Relaxed structures from a DFT study of N on O's site near the interface of amorphous SiO2 on amorphous InGaZnO4

They can include metastable forms and reference structures, such as a clean host or a free molecule. Learned potentials proposed many of the starting structures, and made any amorphous part.

A periodic cell (Ga20In20NO149Si35Zn20, charge +5), relaxed in r2SCAN:
245
Lattice="11 0 0 0 11 0 0 0 26.3236" pbc="T T T"
O 6.844 4.456 0.05
Si 9.298 9.96 0.111
Zn 8.72 1.937 0.214
O 7.63 9.972 0.241
O 6.682 1.804 0.289
Zn 0.608 5.686 0.412
O 4.46 10.278 0.366
O 9.873 0.431 0.542
O 1.647 7.365 0.54
Ga 6.145 0.071 0.592
O 4.609 3.615 0.642
O 1.882 2.406 0.657
O 1.714 10.268 0.691
In 5.431 5.771 0.937
O 6.905 7.273 1.009
O 9.995 8.874 1.102
O 9.679 5.662 1.248
In 0.738 0.901 1.586
Zn 2.927 3.725 1.84
Ga 0.89 8.645 1.784
O 9.159 2.911 1.852
In 8.766 7.378 2.029
O 1.146 4.75 2.127
O 6.001 0.035 2.411
Ga 10.491 3.946 2.546
Zn 4.389 9.632 2.482
O 4.317 5.538 2.653
O 2.533 8.648 2.796
O 3.299 0.181 3.123
Zn 7.861 2.417 3.062
O 10.849 7.55 3.094
O 0.419 10.395 3.138
O 0.394 2.24 3.328
O 3.36 2.951 3.627
O 6.177 2.97 3.64
Zn 3.628 7.181 3.587
O 8.112 8.649 3.634
In 4.818 1.389 3.728
Zn 7.227 10.333 3.731
Ga 5.465 4.674 3.838
O 6.983 5.752 3.922
Zn 0.733 5.969 3.88
Ga 2.091 10.141 3.985
O 5.061 8.442 4.094
O 10.151 4.713 4.197
O 8.389 0.997 4.321
In 10.462 0.688 4.625
Ga 1.855 2.538 4.556
O 2.353 6.421 4.83
Zn 6.748 7.572 4.84
In 9.88 8.375 4.796
O 5.88 0.045 5.063
In 8.41 5.017 5.288
O 1.57 0.869 5.372
O 4.738 4.861 5.498
O 2.501 9.341 5.572
O 1.611 3.9 5.804
Zn 4.794 9.499 5.837
O 8.542 7.035 5.856
O 10.172 10.086 5.904
O 0.127 7.184 6.048
In 7.169 1.323 6.132
Ga 3 5.17 6.132
Ga 1.857 7.774 6.327
O 7.406 3.481 6.436
O 10.273 2.136 6.483
O 5.246 2.083 6.792
O 6.149 8.304 6.829
Zn 0.092 4.014 6.908
Ga 5.441 3.931 6.961
N 9.28 1.741 7.162
In 1.98 10.779 7.233
O 9.427 4.932 7.305
O 3.062 6.711 7.292
Ga 9.833 6.864 7.394
O 4.066 10.284 7.521
O 3.66 4.204 7.694
Zn 10.424 9.703 7.843
O 7.218 0.056 7.88
O 6.286 5.318 7.896
Zn 5.125 6.905 7.88
Ga 4.5 0.974 7.992
O 1.375 8.809 7.969
Ga 7.337 9.124 8.005
O 9.058 8.425 8.163
Ga 7.798 4.306 8.343
O 9.266 2.042 8.361
O 2.766 1.488 8.477
O 0.393 0.147 8.623
O 0.173 6.416 8.723
Ga 2.559 3.31 8.767
O 0.69 3.557 8.843
O 6.803 2.927 9.296
In 2.131 7.259 9.294
Ga 6.991 1.057 9.464
O 4.334 7.683 9.471
O 5.113 0.697 9.748
Zn 10.966 1.768 9.656
Ga 10.639 4.969 9.666
O 6.876 9.087 9.808
O 8.783 4.899 9.861
In 4.856 9.553 10.088
Zn 0.931 9.95 10.284
O 3.416 3.23 10.45
Zn 5.378 3.763 10.461
O 3.006 5.888 10.617
O 6.045 5.599 10.764
In 3.13 1.183 10.885
O 2.983 10.127 10.883
O 7.675 0.572 11.046
O 10.188 10.349 11.009
O 1.299 8.169 11.103
O 1.098 1.309 11.2
Ga 4.583 6.634 11.193
O 0.406 5.012 11.322
Ga 7.827 5.716 11.294
In 8.351 9.48 11.275
O 9.797 2.389 11.43
Zn 2.312 4.434 11.576
O 8.745 7.255 11.726
In 7.818 2.367 12.134
O 5.682 2.666 12.135
O 4.787 8.353 12.05
Ga 10.604 0.8 12.198
In 0.228 6.918 12.397
Zn 10.527 3.819 12.617
O 7.717 4.448 12.649
In 2.723 8.987 12.79
O 3.434 1.307 12.961
O 4.438 5.717 13.054
O 7.469 9.379 13.243
Si 4.988 1.73 13.356
O 2.244 4.361 13.526
O 2.17 7.004 13.503
O 5.929 0.485 13.584
O 10.294 5.466 13.642
Ga 5.779 8.705 13.619
O 9.79 10.888 13.598
Zn 8.525 7.678 13.706
O 10.366 8.28 13.722
O 1.271 10.137 13.689
O 0.071 2.38 13.903
In 5.943 4.448 13.877
Si 3.067 5.736 13.986
O 8.386 1.996 14.156
Si 10.804 9.755 14.239
Zn 7.697 0.108 14.299
O 6.63 7.184 14.332
In 2.315 2.451 14.406
O 4.691 2.849 14.488
O 4.224 9.171 14.524
Si 9.766 2.369 14.971
Si 9.96 5.379 15.228
O 3.517 5.663 15.529
O 8.75 6.46 15.511
O 9.547 3.859 15.551
O 6.557 4.954 15.722
Si 7.108 6.434 15.745
O 10.434 9.788 15.823
O 0.25 5.781 16.084
Si 4.226 9.717 16.095
O 10.077 1.363 16.175
O 5.599 10.556 16.246
O 2.011 2.099 16.307
O 2.944 10.636 16.363
O 8.025 10.855 16.457
Si 9.669 10.895 16.72
O 6.71 7.338 17.003
O 4.397 3.707 17.069
Si 3.666 5.13 17.084
O 4.332 8.499 17.133
Si 6.625 0.217 17.305
Si 2.571 0.951 17.28
O 6.366 1.811 17.39
Si 0.665 5.593 17.638
O 2.175 5.022 17.689
Si 5.361 7.507 17.907
Si 5.031 2.553 17.994
O 4.569 6.111 17.998
O 3.908 1.386 18.097
O 0.596 7.059 18.311
O 9.99 10.668 18.265
O 1.448 0.559 18.352
O 10.637 4.593 18.381
O 6.579 10.559 18.776
O 10.302 2.058 19.045
Si 0.025 0.625 19.096
O 5.883 8.091 19.324
O 5.422 3.198 19.424
Si 10.437 3.551 19.604
O 2.641 8.085 19.646
Si 1.159 7.434 19.768
Si 5.938 9.61 19.935
O 4.393 9.947 20.283
O 3.2 4.245 20.415
O 9.115 3.925 20.474
O 0.201 8.501 20.509
O 0.24 0.126 20.604
O 0.732 3.546 20.566
Si 4.761 3.961 20.675
O 1.266 6.095 20.661
Si 3.374 8.844 20.879
O 5.436 5.418 20.964
Si 1.785 4.633 21.072
O 6.712 9.743 21.345
Si 0.664 9.786 21.39
O 2.245 9.642 21.72
O 4.098 7.691 21.791
O 4.912 3.034 21.995
Si 8.805 3.955 22.05
Si 5.045 6.436 22.159
O 7.506 3.094 22.464
O 8.581 5.481 22.561
O 1.9 4.628 22.691
O 6.424 7.043 22.743
O 10.137 3.457 22.839
O 8.883 8.112 22.782
O 10.908 9.819 22.806
Si 6.785 10.424 22.829
O 6.081 0.875 22.861
Si 6.088 2.476 22.937
Si 7.974 6.838 23.125
O 8.379 10.679 23.084
O 4.344 5.523 23.342
Si 9.455 9.515 23.368
Si 2.919 4.956 23.878
O 6.151 9.571 24.062
Si 10.518 3.411 24.394
O 5.732 2.935 24.472
O 0.649 2.284 24.677
O 2.938 3.587 24.796
O 2.375 6.194 24.806
O 7.908 6.756 24.778
O 9.638 9.423 24.975
O 9.07 3.105 25.13
O 10.838 4.858 25.124
O 2.828 8.982 25.084
O 2.849 0.809 25.154
Si 2.131 2.282 25.348
In 6.462 8.216 25.503
Si 2.834 7.47 25.697
In 8.733 5.129 25.797
Si 2.96 10.373 25.933
Si 5.879 3.159 26.049
O 4.421 7.231 26.132

A periodic cell (Ga20In20NO149Si35Zn20, charge +4, net moment 1 μB), relaxed in r2SCAN:
245
Lattice="11 0 0 0 11 0 0 0 26.3236" pbc="T T T"
O 6.856 4.496 0.043
Si 9.326 10.007 0.116
O 7.656 10.027 0.229
O 6.718 1.848 0.335
Zn 8.76 1.996 0.266
O 4.524 10.289 0.335
O 9.912 0.477 0.538
Zn 0.568 5.725 0.454
O 1.652 7.387 0.538
Ga 6.179 0.115 0.636
O 4.626 3.639 0.649
O 1.913 2.421 0.689
O 1.772 10.287 0.709
In 5.442 5.798 0.954
O 6.858 7.351 1.043
O 10.021 8.938 1.123
O 9.661 5.794 1.157
In 0.781 0.895 1.611
Ga 0.925 8.666 1.815
O 9.215 2.964 1.897
Zn 2.965 3.748 1.88
In 8.76 7.437 2.004
O 1.161 4.762 2.139
O 6.028 0.02 2.443
Zn 4.446 9.62 2.542
Ga 10.607 3.855 2.658
O 4.328 5.534 2.665
O 2.57 8.658 2.819
Zn 7.908 2.445 3.1
O 10.884 7.56 3.084
O 3.366 0.173 3.158
O 0.466 10.411 3.159
O 0.474 2.229 3.367
O 6.199 2.976 3.604
Zn 3.644 7.178 3.618
O 8.136 8.655 3.628
O 3.413 2.944 3.65
In 4.877 1.38 3.8
Ga 5.49 4.673 3.85
Zn 7.289 10.352 3.755
O 7.01 5.747 3.92
Zn 0.751 5.992 3.901
Ga 2.133 10.164 4.029
O 5.091 8.424 4.117
O 10.197 4.729 4.227
O 8.426 0.985 4.293
Ga 1.937 2.514 4.614
In 10.498 0.717 4.695
O 2.375 6.407 4.848
Zn 6.776 7.564 4.844
In 9.909 8.363 4.783
O 5.947 0.022 5.111
In 8.437 5.03 5.307
O 1.664 0.822 5.372
O 4.769 4.867 5.512
O 2.566 9.317 5.601
O 1.661 3.866 5.845
O 8.559 7.058 5.841
Zn 4.83 9.475 5.876
O 10.223 10.058 5.879
O 0.149 7.193 6.062
In 7.267 1.31 6.179
Ga 3.027 5.153 6.156
O 10.253 2.163 6.362
O 7.412 3.486 6.391
Ga 1.877 7.765 6.361
O 5.285 2.066 6.767
O 6.149 8.255 6.85
Zn 0.04 3.915 6.856
Ga 5.5 3.921 6.96
N 9.285 1.656 7.159
O 9.455 4.973 7.299
O 3.054 6.675 7.318
In 2.017 10.75 7.255
Ga 9.851 6.878 7.407
O 4.118 10.259 7.595
O 3.724 4.196 7.717
Zn 10.349 9.788 7.818
O 7.198 0.023 7.924
O 6.368 5.258 7.935
Zn 5.194 6.82 7.937
Ga 4.543 0.984 7.994
O 1.411 8.805 8.011
Ga 7.324 9.099 8.015
O 9.058 8.444 8.157
O 9.231 2.266 8.344
Ga 7.9 4.146 8.326
O 2.79 1.486 8.437
O 0.406 0.151 8.58
Ga 2.566 3.307 8.735
O 0.716 3.589 8.806
O 0.149 6.464 8.78
O 6.768 2.889 9.322
In 2.134 7.219 9.304
Ga 6.996 1.035 9.498
Zn 10.885 1.806 9.512
O 4.337 7.638 9.471
Ga 10.64 4.963 9.645
O 5.103 0.7 9.769
O 6.828 9.039 9.805
O 8.792 4.854 9.869
In 4.798 9.555 9.982
Zn 0.913 9.885 10.184
O 3.388 3.215 10.438
Zn 5.346 3.753 10.429
O 2.999 5.881 10.656
In 3.058 1.17 10.849
O 6.019 5.579 10.776
O 2.939 10.118 10.827
O 10.145 10.267 10.892
O 7.674 0.541 11.083
O 1.017 1.329 11.097
O 1.295 8.15 11.113
Ga 4.58 6.637 11.211
In 8.31 9.421 11.245
O 0.391 4.995 11.319
Ga 7.81 5.684 11.266
O 9.738 2.396 11.432
Zn 2.289 4.407 11.567
O 8.702 7.235 11.718
Ga 10.508 0.749 12.013
O 4.755 8.371 12.039
In 7.777 2.374 12.129
O 5.65 2.671 12.148
In 0.219 6.899 12.396
Zn 10.497 3.808 12.601
O 7.697 4.447 12.655
In 2.701 8.968 12.747
O 3.376 1.326 12.929
O 4.43 5.73 13.075
O 7.456 9.39 13.231
Si 4.933 1.719 13.343
O 2.24 4.356 13.519
O 2.146 6.997 13.515
O 9.811 10.917 13.508
O 5.857 0.454 13.568
O 10.265 5.466 13.644
Ga 5.748 8.745 13.601
Zn 8.502 7.679 13.691
O 10.34 8.302 13.673
O 1.288 10.122 13.686
In 5.912 4.42 13.862
O 0.047 2.465 13.956
Si 3.049 5.732 13.986
Zn 7.661 0.116 14.242
O 8.35 1.983 14.158
Si 10.797 9.778 14.178
O 6.599 7.227 14.331
In 2.247 2.444 14.389
O 4.657 2.824 14.494
O 4.191 9.168 14.523
Si 9.724 2.395 14.97
Si 9.911 5.379 15.223
O 3.482 5.654 15.536
O 8.716 6.48 15.498
O 9.445 3.878 15.558
O 6.515 4.974 15.698
Si 7.069 6.452 15.722
O 10.399 9.823 15.759
O 0.202 5.754 16.094
Si 4.194 9.713 16.087
O 10.039 1.39 16.179
O 5.565 10.557 16.236
O 2.01 2.104 16.305
O 2.911 10.626 16.38
O 7.999 10.851 16.433
Si 9.642 10.908 16.683
O 6.683 7.33 17.004
O 4.389 3.708 17.087
Si 3.64 5.122 17.084
O 4.308 8.501 17.134
Si 6.604 0.211 17.281
Si 2.554 0.955 17.279
O 6.351 1.806 17.377
Si 0.636 5.567 17.64
O 2.148 5 17.69
Si 5.333 7.503 17.901
Si 5.02 2.541 17.993
O 4.531 6.114 18.001
O 3.894 1.377 18.098
O 9.979 10.665 18.225
O 0.574 7.034 18.314
O 1.424 0.594 18.359
O 10.616 4.57 18.399
O 6.565 10.551 18.753
Si 10.992 0.618 19.084
O 10.247 2.044 19.085
O 5.862 8.086 19.32
O 5.425 3.159 19.432
Si 10.412 3.541 19.631
O 2.626 8.089 19.626
Si 1.157 7.41 19.762
Si 5.929 9.61 19.919
O 4.385 9.948 20.277
O 3.186 4.162 20.408
O 9.11 3.955 20.516
O 0.193 8.457 20.525
O 0.201 0.084 20.581
O 0.714 3.526 20.582
O 1.301 6.067 20.644
Si 4.753 3.925 20.675
O 5.392 5.402 20.93
Si 3.363 8.842 20.862
Si 1.789 4.599 21.072
O 6.718 9.761 21.318
Si 0.648 9.761 21.381
O 2.233 9.641 21.699
O 4.078 7.683 21.77
O 4.926 3.031 22.014
Si 8.815 3.957 22.097
Si 5.036 6.431 22.127
O 7.517 3.085 22.49
O 6.438 7.041 22.634
O 1.92 4.62 22.689
O 8.589 5.466 22.664
O 8.894 8.103 22.799
O 10.908 9.809 22.803
Si 6.787 10.417 22.814
O 6.087 0.87 22.869
O 10.154 3.445 22.861
Si 6.097 2.47 22.96
Si 7.948 6.852 23.134
O 8.38 10.669 23.078
O 4.359 5.531 23.333
Si 9.458 9.512 23.379
Si 2.926 4.981 23.88
O 6.146 9.531 24.011
Si 10.538 3.429 24.42
O 5.747 2.922 24.497
O 0.671 2.305 24.711
O 2.946 3.625 24.818
O 2.378 6.243 24.766
O 7.816 6.8 24.78
O 9.659 9.448 24.984
O 10.861 4.884 25.12
O 2.85 9.011 25.087
O 2.883 0.842 25.172
O 9.085 3.134 25.151
Si 2.156 2.311 25.379
In 6.407 8.28 25.546
Si 2.831 7.493 25.694
In 8.734 5.182 25.75
Si 3.007 10.398 25.942
Si 5.903 3.185 26.071
O 4.412 7.237 26.132

A periodic cell (Ga20In20NO149Si35Zn20, charge +5), relaxed in r2SCAN:
245
Lattice="11 0 0 0 11 0 0 0 26.3236" pbc="T T T"
O 6.832 4.462 0.053
Si 9.287 9.969 0.117
Zn 8.708 1.955 0.243
O 7.618 9.975 0.246
O 6.674 1.812 0.295
Zn 0.592 5.689 0.427
O 4.446 10.292 0.389
O 1.637 7.364 0.539
Ga 6.139 0.08 0.6
O 9.854 0.44 0.558
O 1.856 2.412 0.678
O 4.598 3.62 0.65
O 1.694 10.28 0.712
In 5.418 5.779 0.927
O 6.896 7.279 1.012
O 9.987 8.881 1.107
O 9.67 5.677 1.261
In 0.707 0.911 1.615
Zn 2.923 3.722 1.845
Ga 0.882 8.647 1.774
O 9.169 2.916 1.887
In 8.753 7.386 2.043
O 1.148 4.763 2.144
O 6.008 0.057 2.421
Zn 4.389 9.651 2.492
Ga 10.507 3.943 2.591
O 4.336 5.556 2.663
O 2.523 8.657 2.79
Zn 7.879 2.422 3.106
O 10.853 7.564 3.1
O 3.299 0.187 3.156
O 0.395 10.427 3.174
O 0.398 2.265 3.362
O 3.375 2.962 3.628
Zn 3.635 7.2 3.583
O 8.12 8.666 3.645
In 4.824 1.4 3.744
O 6.192 2.981 3.668
Zn 7.225 10.341 3.743
Ga 5.495 4.693 3.833
O 7.021 5.763 3.927
Zn 0.761 5.992 3.872
Ga 2.074 10.134 3.977
O 5.066 8.46 4.088
O 10.179 4.731 4.239
O 8.401 1.009 4.378
Ga 1.874 2.563 4.572
In 10.472 0.726 4.703
O 2.367 6.464 4.839
Zn 6.754 7.578 4.85
In 9.895 8.394 4.803
O 5.882 0.051 5.067
In 8.427 5.037 5.32
O 1.557 0.92 5.41
O 4.786 4.899 5.501
O 2.461 9.361 5.577
O 1.675 3.952 5.792
Zn 4.792 9.496 5.834
O 8.546 7.067 5.867
O 10.214 10.086 5.931
Ga 3.045 5.214 6.125
O 0.127 7.196 6.079
In 7.168 1.325 6.159
Ga 1.845 7.802 6.359
O 10.297 2.308 6.545
O 7.466 3.458 6.476
O 5.245 2.098 6.792
Zn 0.137 4.176 6.836
O 6.119 8.253 6.816
Ga 5.465 3.935 6.957
In 1.995 10.802 7.233
O 9.447 4.994 7.33
O 3.055 6.735 7.307
Ga 9.819 6.922 7.423
O 4.043 10.256 7.506
O 8.946 1.161 7.693
N 9.839 2.005 7.693
O 3.711 4.259 7.697
O 6.321 5.301 7.91
Zn 5.125 6.872 7.909
Zn 10.408 9.761 7.879
O 6.861 10.994 7.872
Ga 4.57 0.914 7.984
O 1.376 8.838 8.025
Ga 7.265 9.098 8.007
O 9.024 8.49 8.166
Ga 7.828 4.293 8.351
O 2.823 1.501 8.451
O 0.435 0.185 8.632
Ga 2.62 3.321 8.74
O 0.761 3.638 8.808
O 0.152 6.486 8.767
O 6.899 2.871 9.33
In 2.15 7.242 9.314
Ga 6.96 0.989 9.482
O 4.346 7.663 9.494
Zn 0.055 1.856 9.603
Ga 10.662 4.995 9.659
O 5.083 0.679 9.796
O 6.865 9.052 9.821
O 8.807 4.882 9.87
In 4.852 9.53 10.138
Zn 0.976 9.879 10.227
O 3.454 3.224 10.434
Zn 5.409 3.73 10.47
O 3.019 5.87 10.637
O 6.054 5.571 10.754
In 3.133 1.176 10.862
O 2.963 10.117 10.887
O 10.224 10.287 10.93
O 7.719 0.517 11.029
O 1.329 8.135 11.131
O 1.112 1.396 11.198
Ga 4.598 6.605 11.223
O 0.421 4.994 11.321
Ga 7.831 5.698 11.295
In 8.384 9.42 11.251
O 9.801 2.38 11.352
Zn 2.326 4.396 11.568
O 8.74 7.236 11.724
Ga 10.591 0.762 12.07
In 7.835 2.357 12.067
O 5.706 2.587 12.116
O 4.793 8.345 12.068
In 0.264 6.885 12.421
Zn 10.527 3.801 12.589
O 7.721 4.419 12.638
In 2.728 8.961 12.805
O 3.426 1.31 12.947
O 4.472 5.677 13.061
O 7.505 9.377 13.223
Si 4.995 1.672 13.345
O 5.872 0.367 13.55
O 2.277 4.322 13.519
O 2.195 6.967 13.512
O 9.824 10.907 13.519
O 10.284 5.452 13.637
Ga 5.789 8.771 13.628
Zn 8.535 7.677 13.708
O 10.377 8.293 13.68
O 1.299 10.137 13.696
O 0.044 2.421 13.909
In 5.973 4.389 13.901
Si 3.095 5.697 13.985
O 8.359 1.977 14.113
Si 10.812 9.771 14.195
Zn 7.686 0.104 14.252
In 2.258 2.398 14.372
O 6.626 7.239 14.351
O 4.768 2.78 14.496
O 4.208 9.15 14.538
Si 9.727 2.375 14.947
Si 9.935 5.365 15.221
O 9.466 3.859 15.531
O 3.528 5.638 15.53
O 8.747 6.475 15.497
O 6.554 4.981 15.723
Si 7.1 6.463 15.742
O 10.402 9.804 15.769
O 0.231 5.734 16.082
Si 4.208 9.696 16.108
O 10.043 1.37 16.152
O 5.575 10.55 16.245
O 2.021 2.082 16.287
O 2.922 10.607 16.383
O 8.004 10.845 16.437
Si 9.646 10.896 16.689
O 6.715 7.337 17.024
O 4.404 3.69 17.069
Si 3.668 5.111 17.085
O 4.329 8.484 17.15
Si 6.611 0.199 17.3
Si 2.564 0.94 17.277
O 6.363 1.794 17.401
Si 0.659 5.561 17.635
O 2.173 5.001 17.682
Si 5.358 7.49 17.92
Si 5.027 2.536 17.999
O 4.568 6.093 18.002
O 3.899 1.372 18.098
O 9.985 10.656 18.228
O 1.432 0.576 18.35
O 0.585 7.029 18.304
O 10.636 4.562 18.386
O 6.568 10.531 18.768
Si 0.004 0.61 19.081
O 10.267 2.037 19.054
O 5.872 8.069 19.343
O 5.41 3.182 19.431
Si 10.423 3.529 19.613
O 2.624 8.058 19.645
Si 1.142 7.406 19.764
Si 5.924 9.595 19.936
O 4.375 9.929 20.276
O 3.184 4.225 20.415
O 9.104 3.917 20.484
O 0.182 8.47 20.506
O 0.211 0.093 20.584
O 0.718 3.514 20.576
Si 4.745 3.949 20.677
O 1.244 6.066 20.657
Si 3.356 8.826 20.874
O 5.417 5.408 20.966
Si 1.769 4.608 21.075
O 6.693 9.744 21.348
Si 0.642 9.762 21.379
O 2.224 9.627 21.708
O 4.077 7.679 21.795
O 4.896 3.029 22.002
Si 8.791 3.955 22.059
Si 5.029 6.427 22.162
O 7.491 3.098 22.478
O 8.569 5.485 22.559
O 1.89 4.614 22.695
O 6.406 7.038 22.743
O 8.862 8.115 22.791
O 10.893 9.806 22.798
Si 6.772 10.426 22.831
O 6.068 0.876 22.867
Si 6.072 2.476 22.945
O 10.12 3.461 22.855
Si 7.957 6.837 23.126
O 8.366 10.681 23.082
O 4.332 5.513 23.348
Si 9.441 9.518 23.37
Si 2.901 4.959 23.882
O 6.14 9.573 24.066
Si 10.502 3.417 24.41
O 5.711 2.934 24.48
O 0.631 2.288 24.694
O 2.912 3.602 24.82
O 2.359 6.213 24.79
O 7.891 6.756 24.78
O 9.629 9.439 24.979
O 10.828 4.864 25.136
O 2.813 8.999 25.1
O 2.835 0.822 25.177
O 9.057 3.115 25.152
Si 2.111 2.292 25.368
In 6.456 8.222 25.506
Si 2.821 7.478 25.693
In 8.723 5.141 25.811
Si 2.944 10.385 25.955
Si 5.868 3.163 26.055
O 4.407 7.237 26.126

A periodic cell (Ga20In20NO149Si35Zn20, charge +5), relaxed in HSE06:
245
Lattice="11 0 0 0 11 0 0 0 26.3236" pbc="T T T"
O 6.827 4.492 0.057
Si 9.3 10.003 0.089
Zn 8.722 1.994 0.224
O 7.639 10.017 0.212
O 6.673 1.84 0.305
O 4.467 10.314 0.33
Zn 0.526 5.721 0.429
O 9.878 0.475 0.51
O 1.621 7.376 0.513
Ga 6.149 0.098 0.575
O 1.862 2.399 0.644
O 4.595 3.644 0.629
O 1.735 10.275 0.687
In 5.407 5.8 0.922
O 6.842 7.338 0.995
O 9.62 5.814 1.148
O 9.994 8.946 1.11
In 0.736 0.882 1.554
Zn 2.919 3.705 1.829
Ga 0.893 8.648 1.769
O 9.174 2.959 1.871
In 8.727 7.463 1.967
O 1.109 4.741 2.125
O 6.016 0.019 2.392
Zn 4.42 9.619 2.483
Ga 10.565 3.828 2.647
O 4.343 5.546 2.655
O 2.55 8.63 2.764
Zn 7.88 2.426 3.078
O 10.858 7.571 3.083
O 0.448 10.408 3.114
O 3.347 0.139 3.177
O 0.425 2.199 3.337
O 3.356 2.909 3.604
O 6.175 2.963 3.608
Zn 3.623 7.171 3.604
O 8.116 8.645 3.626
In 4.846 1.379 3.706
Zn 7.269 10.357 3.716
Ga 5.474 4.664 3.833
Zn 0.728 5.977 3.844
O 6.984 5.729 3.953
Ga 2.102 10.094 3.958
O 5.062 8.432 4.107
O 10.167 4.682 4.234
O 8.428 1.007 4.324
In 10.486 0.642 4.628
Ga 1.886 2.503 4.58
O 2.344 6.396 4.835
Zn 6.755 7.553 4.829
In 9.876 8.329 4.79
O 5.925 0.067 5.045
In 8.416 5.009 5.295
O 1.556 0.857 5.384
O 4.729 4.816 5.487
O 2.421 9.304 5.556
O 1.635 3.866 5.821
Zn 4.847 9.509 5.816
O 8.546 7.015 5.85
O 10.154 10.043 5.876
In 7.182 1.325 6.142
Ga 3.008 5.152 6.134
O 0.116 7.16 6.063
Ga 1.845 7.738 6.34
O 7.414 3.476 6.422
O 10.275 2.116 6.491
O 5.275 2.075 6.823
O 6.157 8.302 6.844
Zn 0.096 4.02 6.897
Ga 5.454 3.921 6.954
N 9.288 1.745 7.158
In 1.986 10.738 7.2
O 9.424 4.921 7.322
O 3.06 6.684 7.299
Ga 9.829 6.845 7.406
O 4.048 10.316 7.424
O 3.678 4.191 7.699
Zn 10.43 9.66 7.82
O 7.244 0.052 7.881
O 6.291 5.307 7.89
Zn 5.129 6.908 7.9
Ga 4.489 0.964 7.991
O 1.394 8.774 7.98
Ga 7.343 9.125 8.007
O 9.05 8.402 8.155
O 9.284 2.004 8.352
Ga 7.794 4.303 8.356
O 2.763 1.476 8.493
O 0.417 0.103 8.564
O 0.175 6.405 8.739
Ga 2.577 3.3 8.761
O 0.706 3.568 8.845
O 6.819 2.912 9.297
In 2.135 7.254 9.309
Ga 6.99 1.039 9.471
Zn 0.068 1.756 9.534
O 4.33 7.697 9.492
O 5.115 0.66 9.728
Ga 10.637 4.971 9.689
O 6.868 9.095 9.804
O 8.78 4.904 9.875
In 4.879 9.538 10.16
Zn 0.934 9.946 10.299
O 3.387 3.215 10.458
Zn 5.378 3.741 10.465
O 3.009 5.9 10.641
O 6.027 5.582 10.747
In 3.119 1.177 10.902
O 10.117 10.268 10.908
O 3.046 10.133 10.958
O 7.686 0.568 11.055
O 1.059 1.147 11.113
O 1.33 8.172 11.129
Ga 4.591 6.628 11.209
O 0.407 5.018 11.345
Ga 7.796 5.708 11.298
In 8.306 9.431 11.291
O 9.787 2.399 11.443
Zn 2.324 4.443 11.593
O 8.634 7.266 11.748
Ga 10.487 0.74 12.03
In 7.804 2.362 12.136
O 5.678 2.616 12.087
O 4.821 8.331 12.085
In 0.315 6.909 12.455
Zn 10.506 3.827 12.632
O 7.684 4.433 12.649
In 2.762 8.985 12.826
O 3.4 1.404 12.968
O 4.483 5.716 13.083
Si 4.976 1.764 13.346
O 7.472 9.404 13.278
O 2.284 4.37 13.542
O 2.222 6.999 13.526
O 9.866 10.919 13.539
O 5.869 0.487 13.587
O 10.279 5.493 13.657
Zn 8.548 7.683 13.725
O 10.38 8.309 13.668
Ga 5.799 8.697 13.66
O 1.336 10.091 13.757
In 5.985 4.47 13.942
O 0.083 2.481 13.966
Si 3.115 5.727 14.008
O 8.395 1.977 14.146
Si 10.832 9.774 14.21
Zn 7.633 0.133 14.325
In 2.253 2.467 14.42
O 6.66 7.208 14.397
O 4.759 2.885 14.479
O 4.247 9.168 14.555
Si 9.759 2.388 14.974
Si 9.956 5.377 15.244
O 9.478 3.875 15.547
O 3.55 5.662 15.55
O 8.785 6.491 15.549
O 6.603 4.982 15.77
Si 7.149 6.459 15.799
O 10.393 9.803 15.776
O 0.265 5.731 16.087
Si 4.242 9.714 16.123
O 10.073 1.376 16.171
O 2.062 2.085 16.314
O 5.604 10.572 16.264
O 2.956 10.612 16.416
O 8.021 10.875 16.468
Si 9.666 10.906 16.701
O 4.418 3.711 17.096
Si 3.688 5.133 17.104
O 6.755 7.342 17.067
O 4.376 8.495 17.15
Si 6.628 0.225 17.327
Si 2.592 0.945 17.303
O 6.377 1.816 17.418
Si 0.676 5.574 17.644
O 2.194 5.028 17.695
Si 5.388 7.506 17.939
Si 5.042 2.553 18.017
O 4.588 6.117 18.013
O 3.924 1.384 18.119
O 10.015 10.664 18.234
O 0.588 7.042 18.304
O 1.457 0.589 18.372
O 10.653 4.571 18.384
O 6.578 10.556 18.788
Si 0.023 0.622 19.09
O 10.283 2.046 19.059
O 5.427 3.184 19.45
O 5.889 8.094 19.359
Si 10.423 3.541 19.609
O 2.622 8.1 19.631
Si 1.155 7.423 19.758
Si 5.934 9.618 19.95
O 4.386 9.944 20.29
O 3.178 4.182 20.415
O 9.098 3.932 20.465
O 0.191 8.471 20.514
O 0.218 0.098 20.589
O 0.706 3.537 20.581
O 1.29 6.077 20.631
Si 4.74 3.939 20.687
Si 3.356 8.846 20.869
O 5.384 5.41 20.952
Si 1.776 4.613 21.066
Si 0.647 9.767 21.38
O 6.709 9.779 21.351
O 2.228 9.643 21.707
O 4.059 7.685 21.778
O 4.902 3.03 22.013
Si 8.787 3.972 22.039
Si 5.012 6.437 22.14
O 7.493 3.111 22.456
O 8.555 5.498 22.54
O 1.892 4.635 22.68
O 6.399 7.057 22.678
O 10.113 3.481 22.834
O 8.86 8.12 22.782
O 10.895 9.806 22.793
Si 6.784 10.441 22.837
O 6.089 0.892 22.892
Si 6.087 2.49 22.95
Si 7.935 6.852 23.093
O 8.375 10.682 23.097
O 4.328 5.532 23.335
Si 9.447 9.514 23.367
Si 2.9 4.972 23.87
O 6.141 9.574 24.048
Si 10.495 3.444 24.387
O 5.74 2.958 24.481
O 0.623 2.314 24.672
O 7.83 6.764 24.741
O 2.912 3.606 24.792
O 2.355 6.22 24.773
O 9.649 9.43 24.971
O 2.82 0.824 25.135
O 9.049 3.145 25.124
O 10.813 4.885 25.107
O 2.821 8.998 25.072
Si 2.106 2.297 25.332
In 6.421 8.231 25.483
Si 2.808 7.483 25.676
In 8.704 5.17 25.757
Si 2.963 10.39 25.913
Si 5.874 3.19 26.056
O 4.387 7.236 26.116
